Compound; Symmetry; Case; Functional; Remark; Result
Ni3Pd; Fmmm, no. 69; -; DFT-HSE06; doubtful: the run may have ended in a false, metastable or unconverged electronic or spin state; "density of states within about 0.4 eV of the Fermi level 0.442 states/eV per atom; spin polarisation near the Fermi level -54.37 %"
Mo3Rh2Co; P-6m2, no. 187; -; DFT-HSE06; doubtful: the run may have ended in a false, metastable or unconverged electronic or spin state; lowest optical phonon at the zone centre (negative if imaginary) -438.0 cm⁻¹
TiGaAl; P4/nmm; -; MACE-MPA-0 (machine-learned potential); -; "shear modulus (Hill average) 50.18 GPa; Young's modulus (Hill average) 128.1 GPa; elastic constant C11 154.6 GPa; elastic constant C12 100.6 GPa; elastic constant C13 38.44 GPa; elastic constant C33 195.9 GPa"
Al4GaPAs4; R3m, no. 160; -; DFT-r2SCAN; -; lowest optical phonon at the zone centre (negative if imaginary) 51.77 cm⁻¹
NaAlSi; P-6m2, no. 187; -; AM05; -; energy of formation 0.09 eV/atom
Nb2MoZn; P4/mmm, no. 123; uniaxially strained by -0.75% along [110]; PET-OMat-S (machine-learned potential); -; volume 16.7 Å³/atom
Cs4GaI5; I4; -; DFT-PBEsol; -; "lowest optical phonon at the zone centre (negative if imaginary) 24.23 cm⁻¹; mean electronic relative permittivity 3.334; long-wavelength refractive index (mean over directions) 1.826; birefringence (extraordinary less ordinary index) -0.043"
In2GaAlP3Sb; Cm, no. 8; +1% biaxial strain parallel to (001); DFT (LDA); -; theoretical smallest direct gap 0.206 eV
NiCu3In2; P-3m1, no. 164; -1.2% biaxial strain parallel to (10-10); BLYP; -; volume 15.8 Å³/atom
ScZrGa; I4mm, no. 107; -; DFT-PBEsol; -; "elastic constant C13 84.20 GPa; elastic constant C33 114.3 GPa; elastic constant C44 88.71 GPa; Poisson's ratio (Hill average) 0.291; longitudinal speed of sound in a polycrystal 5.168 km/s; transverse speed of sound in a polycrystal 2.804 km/s"
Pt5Sn2; P4/mmm, no. 123; -; DFT-PBEsol; -; lowest optical phonon at the zone centre (negative if imaginary) 69.67 cm⁻¹
Lu2SSeH2; P-3m1, no. 164; -; DFT-PBEsol; -; elastic Debye temperature 403.8 K